First-principles data

gaseous BCl2(NHtBu)⁺, doublet, cation of: (tert-butylamino)dichloroborane by ωB97X-D3(BJ) → center-to-ligand B-Cl separation 1.709 Å, B-N internuclear distance 1.506 Å, ∠Cl–B–Cl 127 °, min ∠Cl-B-N 116 °, ∠(Cl–B–N)_max 117 °
amorphous HfAl2O5, reaction Hf-O + HF → Hf-F + H-O of one molecule with one Hf-O bond, at one 2.12 Å bond picked for a low transition state, with the attacked Hf bonded to 6 O, and the leaving O to 2 Al and 1 Hf at angles of 100° and 106° to the bond by r2SCAN+rVV10 (remark: this method missed its lab check on reaction energies; a learned potential made the glass; the search is unsure in glasses with a metal; the molecule falls apart with no barrier; the attacked bond doesn't fully break) → ΔE_rxn (vs. free molecule + empty glass, negative = favourable) -0.68 eV
clean α-Al2O3(0001) surface, Mo atom (in F4Mo; bonded to 4 F, and to 3 O of the surface) of reacted MoF6 (split into F4Mo (on Al and O) and 2 × F (on Al)), at a coverage of 0.73/nm² by HSE06 ΔSCF on r2SCAN+rVV10 geometries (remark: its lab check passed, but had no case like this; its calibration, in a metal, may not carry over; other products may be lower; less sure, as electrons probably drifted into a level that the hole pulls down; functionals disagree widely; less sure for a transition metal in a compound) → Mo 3d5/2 XPS peak position on a binding-energy scale zeroed at the adsorbate-free surface's vacuum level and calibrated with one measured line 240.41 eV
extra H atom at an interstitial site near the amorphous HfO2/amorphous InGaZnO4 interface, distance to interface 2 = 5.6 Å, in a-HfO2, CN(O) = 1 at q = +1, CN(Hf) = 2 at q = -1 by HISS (remark: one site in one model; shallow levels aren't counted) → stable charge state q for any E_F in the a-InGaZnO4 gap 1 e